Computed values

- Ba2AlTaO6 (P63/mmc): r2SCAN calculated band gap E_g 2.7 eV